DFT results

Crystal & Case & Method & Remark & Result \\
\hline
clean (10$\bar{1}$0) surface of GaN & surface Ga atom (bonded to 3 N, and to C of the adsorbate; 0.2 Å above the adsorbate-free surface's top heavy atom) beside reacted SiMe3(NMe2) (split into C4H12NSi (on Ga and N) and CH3 (on Ga)), coverage 1.01 per nm² & r2SCAN+rVV10 & other products may be lower & d$_{min}$(Ga–N) 1.97 angstrom; longest Ga–N bond length 2.06 angstrom; Ga(surface)-C(adsorbate) bond distance 1.98 angstrom \\
surface reaction Al(acac)(ads) → Al(ads) + acac(ads) on Ir(111) & acac: acetylacetonate & optB88-vdW//rev-vdW-DF2 & this method puts whole depositions too far uphill & ΔE of reaction with adsorbates at infinite separation 1.68 eV \\
isolated slab of 4 cation layers cleaved from bulk rutile GeO$_2$ (P42/mnm) along the (110) plane & 2×1 cell, with 2 × (O replaced by 2 F) on each face per 36 Å² cell & PBEsol on r2SCAN+rVV10 geometries & not checked against measurements & surface energy γ (mean of both faces, relative to the crystal and free HF and H2O at 0 K) 0.04 J/m²; energy relative to the bulk rutile (P42/mnm) phase and free HF and H2O at 0 K 11.3 meV per cation; reaction energy relative to the bare film per O replaced by 2 F, consuming HF and releasing H$_2$O (negative if favorable) -1.071 eV; magnitude of the vacuum potential step across the slab 0.00 eV \\
the gas-phase ligand exchange AlH(CH3)2 + SiCl4 → AlH(CH3)Cl + SiCl3CH3 & - & PW6B95-D3(BJ)//ωB97X-D3(BJ) & not checked against measurements & ΔH‡(298 K) relative to separated reactants on the singlet surface 67.9 kJ/mol \\
a-InGaZnO$_4$ cooled at a rate of 3 × 10¹² K/s & O atom (bonded to 2 Ga and 1 Zn; 3.22 Å from the defect) at interstitial H (charge -1; as a hydroxyl; nearest metals Ga at 2.4 Å, Zn at 2.6 Å, Ga at 2.6 Å, In at 2.7 Å and In at 2.9 Å) & HSE06 on r2SCAN geometries & such values missed their lab check; a learned potential made the glass; metals trap two of the electrons, and in HSE06 such forms are almost never as stable as charge +1; includes a lasting rearrangement of the glass & ¹⁷O quadrupolar coupling constant C_Q 5.35 MHz \\
N_O in amorphous In-Zn oxide (In:Zn = 1:2) & at an O site originally bonded to Zn at 1.96 Å, In at 2.22 Å, In at 2.23 Å, In at 2.26 Å, Fermi level at the conduction band minimum, against ½N2 and ½O2 & DD-PBE0 & a learned potential made the glass; not checked against measurements, and a related check on crystals missed; a single hole may be bound too weakly; one site in one model & energy of formation for charge state 0 4.85 eV \\
antipolar orthorhombic (Pbca) ZrO2 with Al on 6.25% of the cation sites and Ta on 6.25% of the cation sites & stress-free, one quasi-random Zr28Al2Ta2O64 cell & DFT (PBEsol) & not checked against measurements & energy relative to the polar o-phase (Pca2_1) 7.4 meV per formula unit \\
Al(100) surface carrying 6.3 adsorbed hydrogen atoms per nm², with no termination before adsorption & removal of one surface atom as Al(g), 1.27 nm² cell & r2SCAN+rVV10 & not checked against measurements; an upper bound & energy required for removal at the least strongly held site found, any ligands being taken from the surface 4.41 eV \\